{"compound": "Ge(100)-(2×1), with one H on each dimer atom", "system": "etch step (*Ge)2(*GeH)Ge• + CCl4(g) → (*Ge)2(*GeH)GeCl + CCl3(g) (the dangling bond taking Cl from CCl4), 1.28 nm² cell", "method": "HSE06-D3(BJ)//r2SCAN+rVV10", "remark": "this method missed its lab check on barriers; semilocal DFT tends to lower or remove radicals' barriers", "activation barrier (from the adsorbed state) [eV]": 0.08, "transition-state energy (relative to the separated reactants) [eV]": -0.30, "reverse barrier (from the adsorbed products) [eV]": 0.94, "overall barrier (largest rise from any state to a later one, desorption included) [eV]": 0.28}
{"compound": "H-passivated InN(0001), except at the reaction site", "system": "reaction InCH3(g) + NH2* → NH(InH(CH3))* (insertion in a surface bond) at a surface In atom, H on three top atoms in four, a neighbouring In bears H, 1.30 nm² cell", "method": "r2SCAN+rVV10", "remark": "not checked against measurements; a higher saddle may lie on the way; the path was followed in a higher electronic state; the surface rearranged as it relaxed", "activation barrier (from the adsorbed state) [eV]": 2.29, "transition-state energy (relative to the separated reactants) [eV]": -0.35, "reverse barrier [eV]": 0.72}
{"compound": "Si(001)-(2×1):H surface, apart from the reacting sites", "system": "reaction Al(CH3)3(g) → Al(CH3)2* + CH3* (dissociative adsorption) at neighbouring atoms of two dimers in one row (bare Si and bare Si), 2.36 nm² cell", "method": "r2SCAN+rVV10", "remark": "this method missed its lab check on barriers; no saddle was found", "activation barrier (from the start of the path) [eV]": 0.00}
{"compound": "Co(0001) clean surface", "system": "reaction BCl3 → BCl2* + Cl* (dissociative adsorption), 0.84 nm² cell", "method": "rev-vdW-DF2//r2SCAN+rVV10", "remark": "r2SCAN+rVV10 missed its lab check on barriers", "activation barrier (from the adsorbed state) [eV]": 0.05, "transition-state energy (relative to the separated reactants) [eV]": -1.20, "reverse barrier [eV]": 0.56, "overall barrier (largest rise from any state to a later one) [eV]": 0.05}